{"compound": "Ga4NPAs2", "space_group": "I-42m, #121", "method": "r²SCAN", "volume [Å³ per atom]": 19}
{"compound": "zircon-type LuCrO4", "system": "(110)-oriented surface, thickness t = 7.4 Å", "method": "GGA-PBEsol", "surface energy [J/m²]": 0.8}
{"compound": "MgZn3SSe3", "space_group": "P3m1, #156", "system": "(11-20)-oriented surface, thickness t = 4.0 Å", "method": "HSE", "surface energy [J/m²]": 0.3}
{"compound": "PdPtCo2Ge2", "space_group": "P4mm, #99", "system": "neutral Ge-on-Co antisite, supercell size: 24 atoms, reference: pure elements", "method": "r²SCAN+rVV10", "formation energy [eV]": 0.5}
{"compound": "Co2Cu5Al", "space_group": "R-3m", "system": "Ni substituting for Co, 25% Ni", "method": "r²SCAN", "density of states within about 0.4 eV of the Fermi level [states/eV per atom]": 0.486, "spin polarisation near the Fermi level [%]": -33.24, "net spin moment of the cell [μB]": 5.811, "largest spin moment on one atom [μB]": 1.971}
{"compound": "MgPbSSe", "space_group": "P-6m2, #187", "system": "(11-20)-oriented surface, thickness t = 6.0 Å", "method": "HSE", "ionization potential [eV]": 5.3}
{"compound": "La3IrAu", "space_group": "Cmcm", "system": "(100) surface, 8.3 Å film", "method": "GGA-PBEsol", "density of states within about 0.2 eV of the Fermi level [states/eV per atom]": 1.024}
{"compound": "Y4MnGe8", "space_group": "Pmm2, #25", "system": "neutral Mn-on-Y antisite (site 4 of 4), supercell size: 26 atoms", "method": "GGA-PBEsol", "density of states within about 0.4 eV of the Fermi level [states/eV per atom]": 0.556, "spin polarisation near the Fermi level [%]": -11.29, "net spin moment of the cell [μB]": 7.709, "largest spin moment on one atom [μB]": 3.986}
{"compound": "CaCuPtO4", "space_group": "Imma, #74", "method": "TASK", "largest spin moment on one atom [μB]": 0.610, "median energy of the optical transitions [eV]": 6.154}
{"compound": "Nb2Mo2S5Se3", "space_group": "P1", "method": "rVV10", "density of states within about 0.4 eV of the Fermi level [states/eV per atom]": 0.609}
{"compound": "bismuth sulfide", "space_group": "R-3c, #167", "system": "(0001)-oriented surface, thickness t = 6.2 Å", "method": "HSE", "ionization potential [eV]": 5.4}
{"compound": "In6Al7", "space_group": "R-3m", "method": "GGA-PBEsol", "remark": "doubtful", "density of states within about 0.4 eV of the Fermi level [states/eV per atom]": 0.397}
{"compound": "NbO-type molybdenum mononitride", "system": "neutral interstitial C atom, supercell size: 24 atoms", "method": "r²SCAN", "density of states within about 0.4 eV of the Fermi level [states/eV per atom]": 0.330}
{"compound": "TaNb3P4", "space_group": "Cm, #8", "system": "neutral vacant Nb site (site 1 of 3), supercell size: 24 atoms", "method": "WC", "theoretical gap between filled and empty levels [eV]": 0.000}
{"compound": "AuGaSe2", "space_group": "I-42m, #121", "system": "(101)-oriented surface, thickness t = 15.4 Å", "method": "HSE", "electron affinity [eV]": 4.2}
{"compound": "Sc4Ru3In", "space_group": "P4/mmm, #123", "system": "neutral vacant In site, supercell size: 32 atoms, reference: pure elements", "method": "r²SCAN", "formation energy [eV]": 1.5}
{"compound": "hexagonal tungsten disilicide", "system": "Be incorporated on the Si sublattice, substitution level 1/18", "method": "GGA-PBEsol", "substitution energy [eV]": -0.3}
{"compound": "Ti2Al5", "space_group": "I4/mmm", "system": "neutral Al interstitial, 35-atom cell", "method": "PBEsol+DMFT", "largest lasting moment of a d shell in the paramagnet [μB]": 0.238, "largest instantaneous moment of a d shell [μB]": 1.715}
{"compound": "niobium", "system": "(001) film, ~14 Å thick, outermost Nb replaced by Ta", "method": "LDA", "density of states within about 0.2 eV of the Fermi level [states/eV per atom]": 1.123}
{"compound": "CaMnF6", "space_group": "C2/m, #12", "system": "(100)-oriented surface, thickness t = 7.8 Å", "method": "optPBE-vdW", "ionization potential [eV]": 8.4}
{"compound": "Cd2SnPbPAs3", "space_group": "P1, #1", "method": "SevenNet-0 (machine-learned potential)", "volume [Å³ per atom]": 30}
{"compound": "Au3In4Bi3", "space_group": "P3m1", "system": "(11-20) surface, 6.7 Å film", "method": "r²SCAN", "remark": "doubtful", "density of states within about 0.2 eV of the Fermi level [states/eV per atom]": 0.241}
{"compound": "Ba3Mg2Zn", "space_group": "P4/mmm, #123", "system": "(110)-oriented surface, thickness t = 11.6 Å", "method": "r²SCAN", "mean distance to the nearest neighbour [Å]": 3.501, "distance between the film's outermost nuclei [Å]": 9.442, "shortest distance between two atoms [Å]": 3.376}
{"compound": "ZrRhAs", "space_group": "P31m, #157", "system": "neutral Rh-on-Zr antisite, supercell size: 27 atoms", "method": "r²SCAN", "mean outward shift of the defect site's first shell of neighbours [Å]": -0.019, "largest shift of a host atom [Å]": 0.188}
{"compound": "IrRh2Co4", "space_group": "C2/m, #12", "method": "GGA-PBEsol", "lattice constant a [Å]": 8.506, "lattice constant b [Å]": 2.608, "lattice constant c [Å]": 7.584}
{"compound": "MgZrIn6", "space_group": "P4/mmm, #123", "system": "Cu incorporated on the Mg sublattice, substitution level 1/4", "method": "vdW-DF3-opt1", "remark": "doubtful: it includes the strain energy of another functional's geometry", "substitution energy [eV]": 0.9}
{"compound": "silica", "space_group": "P1, #1", "system": "vanadium incorporated on the Si sublattice (site 2 of 4), substitution level 1/16", "method": "GGA-PBEsol", "substitution energy [eV]": 2.3}
{"compound": "Mg4LaCePtCu", "space_group": "Amm2, #38", "method": "GGA-PBEsol", "density [g/cm³]": 5.949, "mean distance to the nearest neighbour [Å]": 2.805, "lattice constant a [Å]": 8.201, "lattice constant b [Å]": 4.291, "lattice constant c [Å]": 10.07, "mean distance from La to its 13 nearest neighbours [Å]": 3.312}
{"compound": "Mg3Cd2ZnTe6", "space_group": "P-4m2, #115", "system": "Bi incorporated on the Te sublattice (site 2 of 3), substitution level 1/24", "method": "r²SCAN+rVV10", "remark": "doubtful: it includes the strain energy of another functional's geometry", "substitution energy [eV]": 2.4}
{"compound": "NiAgF2", "space_group": "R-3m", "system": "(11-20) surface, 7.3 Å film", "method": "AM05", "remark": "doubtful", "density of states within about 0.2 eV of the Fermi level [states/eV per atom]": 0.379, "spin polarisation near the Fermi level [%]": -73.92}
{"compound": "Cd2HgSeTe2", "space_group": "Cmc21, #36", "system": "(010)-oriented surface, thickness t = 7.8 Å", "method": "r²SCAN", "theoretical smallest direct gap [eV]": 1.486}
{"compound": "CuAu-type NiPt", "system": "Ir incorporated on the Pt sublattice, substitution level 1/16", "method": "GGA-PBEsol", "density of states within about 0.4 eV of the Fermi level [states/eV per atom]": 1.551, "spin polarisation near the Fermi level [%]": -24.97, "largest spin moment on one atom [μB]": 0.644}